DFT results

product complex for the gas-phase protonolysis reaction InF3 + HI → InF2I + HF, multiplicity: singlet; ωB97X-D3(BJ); In-F distance (bond that the reaction breaks): 2.32 Å; In-F Mayer bond order (bond that the reaction breaks): 0.28; H-I distance (bond that the reaction breaks): 4.23 Å; H-I Mayer bond order (bond that the reaction breaks): 0.00; In-I distance (bond that the reaction forms): 2.56 Å; In-I Mayer bond order (bond that the reaction forms): 1.16
the reaction HCOOH* → COOH* + H* on Ru(0001); rev-vdW-DF2 (remark: not checked against measurements); reaction energy (each species adsorbed separately): -0.73 eV
α-gallium nitride, nitrogen vacancy next to a gallium vacancy, charge -1, spin 1/2, about C1 symmetry, nucleus: N with 4 Ga at 1.94 to 1.96 Å, 2.97 Å from the atom with the most spin; PBEsol on HSE06 geometries; isotropic ¹⁴N hyperfine coupling a: 2.71 MHz; axial ¹⁴N hyperfine coupling b (A∥ = a + 2b): 2.11 MHz; quadrupole coupling eQVzz/h of ¹⁴N: 0.08 MHz; net spin on the atom (in its Voronoi cell): 0.039 electrons
molybdenum (Mo) (Im-3m), freestanding NW (wire axis ∥ [100], D = 0.75 nm), longitudinal transport at 300 K, 9 atoms per period; r2SCAN meta-GGA (remark: not checked against measurements; magnetic here, unlike the bulk, perhaps spuriously; functionals differ widely on its moments; another spin state competes); ballistic conductance: 10.9 G₀; ballistic conductance per cross-sectional area: 1.89 ×10¹⁵ S/m²; ratio to the bulk's ballistic conductance per area: 1.53; ratio to the bulk's conductivity (at the same constant relaxation time): 1.16; share of the ballistic conductance in the majority spin channel: 51 %